DFT results

Compound & Symmetry & Case & Theory & Remark & Barrier to splitting gaseous NH3 in RPBE [eV] \\
\hline
Ni2HfGa & Fm-3m & (110) surface & RPBE & on (110), with the saddle 0.17 eV below the gas & 0.00 \\